First-principles data

Task: estimate the r²SCAN result for tetragonal Pd₃Pt₄In in I4/mmm.
Answer: principal component of the electric field gradient at the platinum site -3.16 ×10²¹ V/m² and η of the EFG at Pt 0.04